Calculated properties

Within HSE06 on r2SCAN geometries, an O atom (bonded to 3 In and 1 Zn; 3.38 Å from the defect) at an O vacancy (charge +2; the missing O was bonded to 4 In and 1 Zn; nearest metals In at 2.3 Å, In at 2.3 Å, Zn at 2.4 Å, In at 2.4 Å and In at 2.5 Å) in amorphous indium zinc oxide with an atomic In:Zn ratio of 2:1 (remark: such values missed their lab check; a learned potential made the glass) is found to have a ¹⁷O QCC (C_Q) of 2.67 MHz.
Oxygen-site carbon in A-type La$_{2}$O$_{3}$ (total spin moment of 1 μB in the +3 charge state and 2 μB in the +2 charge state, with a metastable structure in the +3 charge state) was studied in HSE06 (remark: one charge is never the lowest (negative U); such values missed their lab check), where its Franck–Condon relaxation energy in charge state +3 after a vertical transition from charge state +2 equals 1.19 eV, its Huang–Rhys factor S for relaxation in charge state +3 from the geometry of charge state +2 equals 37, its 1D effective phonon energy ħΩ, charge +3, +3/+2 CCD equals 28 meV, its Franck–Condon relaxation energy in charge state +2 after a vertical transition from charge state +3 equals 1.17 eV, its Huang–Rhys factor S for relaxation in charge state +2 from the geometry of charge state +3 equals 39 and its 1D effective phonon energy ħΩ, charge +2, +3/+2 CCD equals 26 meV.
Within LAK with a full core hole on r2SCAN geometries, an O atom (neighbours Ga at 1.81 Å (which has 4 O), Ga at 1.86 Å (4 O), Zn at 1.91 Å (4 O)) in amorphous gallium zinc oxide with an atomic Ga:Zn ratio of 2:1 (quenched sample no. 7, free of defects, convolved with a 1 eV broadening function, energies calibrated on the observed peak of ZnO) (remark: not checked against measurements; a learned potential made the glass) is found to have an O K-edge absorption intensity at the top of peak 1 of 2 (as a cross section) of 1.39 Mb and a X-ray absorption cross-section σ at the 2nd of 2 O K-edge peaks of 0.55 Mb.
Within PBE0-D3(BJ)/SMD//B3LYP-D4 with 12 explicit outer waters, the binding of C$_{4}$H$_{4}$O$_{6}$²⁻ to [Ti(H$_{2}$O)$_{6}$]³⁺ in water to give [Ti(C$_{4}$H$_{4}$O$_{6}$)(H$_{2}$O)$_{4}$]⁺ and 2 H$_{2}$O (ligand, in any protonation state: L-tartrate) (remark: the same calculation in ωB97M-V/SMD missed its lab check; the method's mean absolute error on like measurements is 3.3 log units) is found to have a binding constant expressed as log10 K at 25 °C of 10.1.
the product complex of the gas-phase ligand exchange Ni(acac)2 + AlI3 → Ni(acac)I + Al(acac)I2 (triplet; acac: acetylacetonate) was studied in PBE0-D3(BJ)//ωB97X-D3(BJ) (remark: not checked against measurements; a ground state's spin is unsure), where its ΔH(298 K) relative to separated reactants equals -201.7 kJ mol⁻¹.
Within rev-vdW-DF2, the band of the antisymmetric C-H stretch of CH3 bonded to N (2 modes per cell) at the reacting site before the step NMe2* + H* → HNMe2 (earlier: HNMe2 dissociates at a bond to H) on Mo(110) with no preadsorbed species (slab model with a cell area of 1.1 nm²) is found to have a ⟨d⟩ of the stretching bonds of 1.108 Å.
Within PBEsol on HSE06 geometries, aluminum-site silicon complexed with aluminum-site silicon in theta-Al$_{2}$O$_{3}$ (charge -1, spin 1/2, on the Al site with 4 O at a mean 1.77 Å and the Al site with 6 O at a mean 1.93 Å, about Cs symmetry, nucleus: Si with 3 O at 1.67 to 1.70 Å and 1 Si at 2.23 Å, part of the defect and with the most spin) (remark: this charge is never the stable one) is found to have a net unpaired spin inside the atomic Voronoi polyhedron of 0.215 electrons.
H_i in a-In-Ga-O (In:Ga = 1:1) (simulation cell of 180 atoms, sample ID 1) was studied in r2SCAN + transition-state theory (remark: a learned potential made the glass; the activation energy is too high, to judge by measurements), where its diffusion activation energy of the defect (charge state +1, 100–400 °C) equals 1.14 eV and its log10 of the diffusion pre-exponential factor D$_{0}$ in cm²/s, charge state +1, 100 to 400 °C equals -2.2.
Within transition-state theory with Eckart tunneling on PBE0-D3(BJ)//ωB97X-D3(BJ), the gas-phase insertion MoHCp(CO)3 + SiF2 → Mo(SiHF2)Cp(CO)3 (remark: the same calculation in ωB97M-V missed its lab check on rates; part of the path wasn't followed, so the barrier may be higher; may be far slower at low pressure) is found to have a log10 rate constant (cm3 molecule-1 s-1, 100 °C, high-P limit) of -26.3, a log10 rate constant (cm3 molecule-1 s-1, 200 °C, high-P limit) of -23.8, a log10 rate constant (cm3 molecule-1 s-1, 300 °C, high-P limit) of -22.2 and a log10 rate constant (cm3 molecule-1 s-1, 400 °C, high-P limit) of -21.0.
Within r2SCAN+rVV10, the band of the Si-O stretch of OH bonded to Si (mixed with the bend of OH bonded to Si; motion of the slab's own bonds; the lower in wavenumber of 2 such; one mode per cell) at the reacting site after the step O-MoCl4* + N2H4 → O-MoCl3(NHNH2)* + HCl (earlier: MoCl5 binds at O-H and loses Cl as HCl) on α-cristobalite SiO2(101) with 4.9 single silanols per nm² (1.6 nm² cell) (remark: the product may have lower forms) is found to have a ⟨d⟩ of the stretching bonds of 1.618 Å, an axial component of the bond's Cartesian interatomic force constant of 27.9 eV/Å² and a participation of the named motion in the band of 54 %.
A Zn atom (neighbours O at 1.98, 2.00 and 2.05 Å; H at 1.62 Å; nearest metal Zn at 3.00 Å; 1.62 Å from the defect) at an O vacancy with one H 2.9 Å away (charge -1; as H on metal; the missing O was bonded to 1 Ga and 2 Zn; the metals nearest to the vacant site are Ga at 1.5 Å, Zn at 1.7 Å, Zn at 1.8 Å, Zn at 2.7 Å and Ga at 3.3 Å) in a-InGaZnO (In:Ga:Zn = 1:3:6) was studied in HSE06 on r2SCAN geometries (remark: such values missed their lab check; a learned potential made the glass; metals trap two of the electrons, and in HSE06 such forms are almost never as stable as charge +1), where its ⁶⁷Zn NQCC (C_Q) equals 18.3 MHz and its asymmetry parameter of the nuclear quadrupole interaction equals 0.44.
one tungsten adatom on a 1×1 commensurate zinc overlayer two atomic layers thick on Cu(100) was studied in PBEsol (remark: not checked against measurements; the search for paths was incomplete; a lower site may have been missed; the adatom is metastable, as it's lower once it enters or rearranges the surface; it may sink or react before it hops; a saddle lies slightly off the traced path; the adatom is partly embedded, or the surface buckles under it; probably depends on the cell's size; functionals disagree on its spin; the added element's arrangement is assumed), where its lowest hopping diffusion barrier equals 0.509 eV and its energy barrier for the exchange mechanism with a surface atom equals 0.005 eV.
an intact Ga–O bond near the interface of amorphous SiO$_{2}$ on a β-Ga$_{2}$O$_{3}$(-201) substrate (0.0 Å into the β-Ga2O3 from interface 1, total charge 0, reaction: Ga-O + H2O → Ga-OH + H-O) was studied in RPBE (remark: one path at one site in one model; the bonds that change differ from those named; not checked against measurements), where its E$_{IS}$ − E(site⁰) − E(H$_{2}$O, gas) equals 0.44 eV, its apparent reaction barrier measured from the isolated neutral site and gaseous H$_{2}$O equals 1.18 eV and its E$_{FS}$ − E(site⁰) − E(H$_{2}$O, gas) equals 0.26 eV.
An In atom (neighbours O at 2.03, 2.07, 2.10 and 2.15 Å; nearest metal In at 3.21 Å; 2.39 Å from the defect) at an O vacancy holding one H (charge 0; as H on metal; the missing O was bonded to 2 In and 1 Ga; nearest metals In at 2.1 Å, Ga at 2.2 Å, In at 2.4 Å, Zn at 3.8 Å and In at 3.9 Å) in a-InGaZnO (In:Ga:Zn = 10:1:1) was studied in r2SCAN (remark: not checked against measurements; a learned potential made the glass; it may ionize in a larger cell; this method's Ga and In couplings were 30 to 70% too small in two measured radicals; the isotropic part lacks core polarization; this form is never the stable one in HSE06), where its isotropic hyperfine interaction with the indium-115 nucleus equals 221 MHz, its ¹¹⁵In hyperfine interaction along the principal axis of weakest coupling equals 204 MHz, its ¹¹⁵In hyperfine interaction along the principal axis of second-strongest coupling equals 206 MHz and its principal value of A(¹¹⁵In) with the largest magnitude equals 252 MHz.
Within optB86b-vdW on r2SCAN geometries, vacancy-mediated migration of indium in MoSi$_{2}$ (I4/mmm) (on the Si sublattice, in a pair with one Si vacancy) (remark: the same calculation in r2SCAN missed its lab check; may not be converged with the cell's size) is found to have an activation energy of diffusion at a fixed vacancy concentration of 0.54 eV.
Within r2SCAN, an O atom (of a hydroxyl; neighbours Zn at 2.02 Å (which has 5 O), In at 2.33 Å (5 O), In at 2.33 Å (5 O); H at 0.991 Å; 0.99 Å from the defect) at interstitial H (charge -1; as a hydroxyl; nearest metals Zn at 2.5 Å, In at 2.7 Å, In at 2.8 Å, In at 3.0 Å and Zn at 3.1 Å) in amorphous In-Ga-Zn oxide (In:Ga:Zn = 2:1:2) (remark: such values missed their lab check; a learned potential made the glass; metals trap two of the electrons, and in HSE06 such forms are almost never as stable as charge +1; includes a lasting rearrangement of the glass) is found to have a ¹⁷O QCC (C_Q) of -4.86 MHz and an asymmetry parameter of the nuclear quadrupole interaction of 0.51.
Within PBEsol on r2SCAN geometries, one impact of a neutral 5 eV H atom on rearranged configuration of F- and NH-bearing amorphous Si$_{3}$N$_{4}$ (incident along the surface normal, aim point 0.1 Å from the topmost Si, trajectory 0.69 Å from F (0.6 Å above the top) and 0.10 Å from Si (0.8 Å below the top), T = 0 K, at peak force on the projectile) (remark: not checked against measurements; one trajectory, not a mean; a learned potential made the glass) is found to have an E$_{pot}$ relative to the resting slab plus the isolated projectile of 3.44 eV.
the gas-phase protolysis WF6 + HBr → WBrF5 + HF was studied in ωB97M-V//ωB97X-D3(BJ) (remark: this method missed its lab check on activation energies; part of the path wasn't followed, so the barrier may be higher), where its activation enthalpy ΔH‡ at 298 K for the singlet pathway from isolated reactants equals 111.8 kJ mol⁻¹.
Within PBEsol on HSE06 geometries, zirconium-site hafnium complexed with a native oxygen interstitial in m-ZrO$_{2}$ (charge -1, spin 1/2, about C1 symmetry, nucleus: Zr with 8 O at 2.06 to 2.37 Å, 2.35 Å from the atom with the most spin) (remark: this charge is never the stable one; the isotropic part lacks core polarization) is found to have a b(⁹¹Zr) (axial hf coupling, A∥ = a + 2b) of -0.35 MHz.
Within r2SCAN, substitutional arsenic complexed with substitutional sulfur in diamond cubic Si (Fd-3m) (charge state +1, C_3v symmetry) is found to have a S–Si separation averaged over 3 neighbours of the defect's sulfur atom (64-site supercell, single-k-point sampling) of 2.279 Å and a net μ$_{spin}$ of 0 Bohr magnetons.
the reaction CoCl2* → CoCl* + Cl* on Al/Co-terminated CoAl(110) precovered with 6.6 Cl per nm² (0.91 nm² cell) was studied in rev-vdW-DF2 (remark: this method puts whole depositions too far uphill), where its reaction energy relative to isolated adsorbed species, without coadsorbate interactions equals 0.22 eV.
Within r2SCAN+rVV10, the etch step (*NH)2(*O)Si(OH) + HF(g) + NH3(g) → (*NH)2(*O)SiF + H2O(g) + NH3(g) (HF replacing OH, with NH3 as the proton's relay) on amorphous Si$_{2}$N$_{2}$O with surface concentrations [NH$_{2}$] = 1.7 nm⁻², [OH] = 3.4 nm⁻² and [NH] = 3.4 nm⁻² (fourfold-coordinated Si, initially 1.62/1.66 Å from its O neighbors and 1.70/1.73 Å from its N neighbors, 1.62 Å bond dissociates, 1.18 nm² simulation cell) (remark: this method missed its lab check on barriers; a higher saddle may lie on the way; its edge-sharing tetrahedra may be unusually reactive; one patch of a glass that a learned potential made; one site of one small amorphous model; the saddle covers only a later part of the step; the saddle covers only part of the step; the surface is metastable, as it has a lower form) is found to have a reverse activation barrier with respect to the adsorbed final state of 0.71 eV.
Within binary-encounter-Bethe (BEB) theory on G0W0 levels//ωB97X-D3(BJ), gaseous IrCp(vtms)(CO) (name: carbonyl(cyclopentadienyl)(vinyltrimethylsilane)iridium) (remark: not checked against measurements) is found to have an ionization rate constant K$_{iz}$ for Maxwellian electrons at T$_{e}$ = 2 eV of 1.8e-15 m³/s, an ionization rate constant K$_{iz}$ for Maxwellian electrons at T$_{e}$ = 3 eV of 1.2e-14 m³/s, an ionization rate constant K$_{iz}$ for Maxwellian electrons at T$_{e}$ = 5 eV of 6.6e-14 m³/s and an ionization rate constant K$_{iz}$ for Maxwellian electrons at T$_{e}$ = 10 eV of 3.1e-13 m³/s.
Si$_{3}$H$_{8}$* dissociating to SiH$_{3}$SiH$_{2}$* + SiH$_{3}$* on Ni/Si-terminated NiSi(111) carrying 0.6 preadsorbed iPr-dad per square nanometre (1.54 nm² cell, iPr-dad: 1,4-diisopropyl-1,4-diazabutadiene) was studied in RPBE//rev-vdW-DF2 (remark: a lower path, on which other bonds change too, may exist; the clean surface's value is doubtful; the clean surface's cell may differ in width), where its change in apparent activation energy relative to the clean surface, both measured from the gas phase equals 0.07 eV.
one Xe atom on free-standing graphene with a six-atom hole (one ring) was studied in HSE06-D3(BJ) on r2SCAN+rVV10 geometries (remark: r2SCAN+rVV10 missed its lab check on the few such cases measured; partly strain, at r2SCAN+rVV10's lattice constant), where its E$_{TS}$ − E$_{sheet}$ − E$_{gas}$ for permeation equals 0.32 eV and its activation energy for permeation from the physisorbed state equals 0.56 eV.
An O atom (bonded to 1 H at 0.97 Å, 1 Si at 1.67 Å and 1 Ga at 2.05 Å; bonded to the added H; 1.0 Å into the amorphous SiO2 from the interface) at an N vacancy with added 2 H (charge +3; 0.3 Å into the amorphous SiO2 from the interface) in a stack of SiO$_{2}$/GaN(1-100) was studied in HSE06 (remark: one small model of the interface; atoms move off their sites; the passivant doesn't stay bonded at the defect; a lower structure may be missing), where its oxygen partial atomic charge (IAO scheme, ground state) equals -0.73 e.
the reaction Ru(Me-amd)2(CO)2(g) + Al(CH3CH(CH2)CH3)3(g) → RuAl(s) + 3 CH3C(CH2)CH3(g) + 4/3 CH3CCH(g) + 4 HCN(g) + 2 CO(g) + 35/6 H2(g) (Me-amd: N,N'-dimethylacetamidinate) was studied in rev-vdW-DF2 (remark: this method missed its lab check, putting depositions too far uphill), where its reaction energy (electronic) equals 12.46 eV, its ΔG$_{rxn}$ (200 °C, each gas at 1 bar) equals 0.83 eV, its ΔG$_{rxn}$ (300 °C, each gas at 1 bar) equals -1.19 eV and its ΔG$_{rxn}$ (400 °C, each gas at 1 bar) equals -3.22 eV.
a near-interface In_Al defect in a-Al$_{2}$O$_{3}$/In$_{2}$O$_{3}$(001) (bixbyite) (1.7 Å into the amorphous Al2O3 from interface 1, at a site bonded to 4 O, Fermi level at the VBM of bixbyite In2O3, against tetragonal In and fcc Al) was studied in r2SCAN (remark: one site in one model; not converged with the cell's size; not checked against measurements), where its ΔH$_{f}$ (q = 0) equals 3.41 eV.
chlorine interstitial (Cl_i) in a-In-Ga-Zn-O with In:Ga:Zn = 5:1:3 (avg. over sites) was studied in DD-PBE0 (remark: a learned potential made the glass; not checked against measurements; a lower hop is often missed; one hop doesn't show how mobile it is), where its lowest single-hop migration barrier of Cl, charge -1 equals 1.63 eV.
Within r2SCAN with a full core hole, an O atom (neighbours Ga at 1.89 Å (which has 5 O), Ga at 1.93 Å (5 O), In at 2.05 Å (5 O)) in amorphous indium gallium oxide with an atomic In:Ga ratio of 1:5 (lower-energy rearrangement of defect-free quenched sample 3, with a broadening of 1 eV, photon energies calibrated to the peak measured for ZnO) (remark: not checked against measurements; a learned potential made the glass) is found to have an O K-edge absorption intensity at the top of peak 1 of 3 (as a cross section) of 1.14 Mb, a X-ray absorption cross-section σ at the 2nd of 3 O K-edge peaks of 0.96 Mb and a peak absorption cross section σ$_{peak}$ at the oxygen K edge (3rd peak out of 3) of 0.66 Mb.
Within r2SCAN, titanium-site tantalum in antiferrodistortive SrTiO$_{3}$ (q = +1) (remark: such values missed their lab check, which had only other elements) is found to have a mean initial-state Sr 3d binding energy shift of 8 atoms at 3.4 Å from the defect centre, relative to the pristine crystal of 0.03 eV and a Ti 2p initial-state CLS (binding-energy scale, perfect-crystal reference) of one atom at a distance of 3.9 Å from the defect centre of 0.03 eV.
Within r2SCAN+rVV10//rev-vdW-DF2, Zr(C$_{2}$H$_{5}$)Cl$_{3}$ adsorbed on the ZrAl$_{3}$(110) surface, D0₂₃ structure, Al-terminated (remark: the same calculation in rev-vdW-DF2 missed its lab check) is found to have a ΔE$_{f}$ [Zr(s), CH$_{4}$(g), HCl(g), H$_{2}$(g) reference] of -5.43 eV.